At the BLYP level, Sn2SiGe2 (space group Cm, #8) (remark: doubtful: it includes the strain energy of another functional's geometry) shows a formation energy per atom of 0.15 eV per atom.
At the DFT-HSE06 level, YZr3Al8 (space group R3m) shows a formation energy per atom of -0.59 eV per atom.